Calculated properties

compound & space group & case & method & remark & result \\
\hline
NbWSe$_4$ & P-6m2, No. 187 & Se$_{i}^{0}$ defect, 54-atom cell & optB88-vdW & - & density of states within about 0.4 eV of the Fermi energy 0.289 states/eV per atom \\
VSnSe$_2$S$_2$ & - & nanosheet & PBEsol & doubtful: the average over energy may be far from the value at the Fermi level itself, and can even change the other way & density of states within about 0.4 eV of the Fermi energy 0.449 states/eV per atom \\
TaMoS$_4$ & - & nanosheet & PBEsol & - & density of states within about 0.4 eV of the Fermi energy 0.431 states/eV per atom \\
InMnO3 & P63/mmc & neutral Mn vacancy, 30-atom cell & PBE & not the ground state & density of states within about 0.4 eV of the Fermi energy 0.113 states/eV per atom; spin polarization near the Fermi level 73.83 %; total spin moment m$_s$ of the cell 17 μ_B; highest spin moment of any atom 3.363 μ_B \\
TaMoS$_2$Se$_2$ & P3m1, No. 156 & Sb$_{Ta}$ defect, 1 in 4 & PBE+D3(BJ) & - & density of states within about 0.4 eV of the Fermi energy 0.249 states/eV per atom \\
ditantalum silicide (Ta$_2$Si) & I4/mcm, No. 140 & - & LDA & - & density of states within about 0.4 eV of the Fermi energy 0.601 states/eV per atom \\
Hf$_6$Al$_2$CN & C2/m, No. 12 & Al$_{Hf}^{0}$ defect (next to 1 C and 1 N), 30-atom cell & r2SCAN+D3(BJ) & - & density of states within about 0.4 eV of the Fermi energy 0.489 states/eV per atom \\
Ni3RhCu2Al2 & Fmm2 & - & PBEsol & - & density of states within about 0.4 eV of the Fermi energy 0.694 states/eV per atom; ΔE$_{mix}$ vs. Pmm2 Ni$_2$CuAl and Pmm2 Rh$_2$CuAl 20.90 meV atom⁻¹ \\
Ti$_2$NbTaAl$_8$ & Cm, No. 8 & - & PBE & - & density of states within about 0.4 eV of the Fermi energy 0.435 states/eV per atom \\
ZrGeSi & F222, No. 22 & - & PW91 & - & density of states within about 0.4 eV of the Fermi energy 0.340 states/eV per atom \\
pyrite-type iridium oxide & - & Al$_{Ir}$ defect, 12.5% Al & PBEsol & - & density of states within about 0.4 eV of the Fermi energy 0.557 states/eV per atom \\
WVS4 & P-6m2, no. 187 & - & r2SCAN+rVV10 & - & density of states within about 0.4 eV of the Fermi energy 0.154 states/eV per atom; spin polarization near the Fermi level -37.05 %; highest spin moment of any atom 0.880 μ_B \\
Re$_3$MoO$_{12}$ & P4/mmm, No. 123 & - & PBEsol & - & density of states within about 0.4 eV of the Fermi energy 0.184 states/eV per atom \\
nickel disilicide (NiSi$_2$) & Fm-3m, No. 225 & In$_{Si}$ defect, 1 in 16 & PBEsol & - & density of states within about 0.4 eV of the Fermi energy 0.288 states/eV per atom \\
NaAlSi & Cmme, No. 67 & V$_{Si}^{0}$ defect, under -1% of biaxial strain in the (110) plane, 24-atom cell & PBE & - & density of states within about 0.4 eV of the Fermi energy 0.196 states/eV per atom \\
TiTa$_3$C$_4$ & Pmmm, No. 47 & Sc$_{Ta}$ defect (site 2 of 2), 1 in 12 & r2SCAN & - & density of states within about 0.4 eV of the Fermi energy 0.275 states/eV per atom \\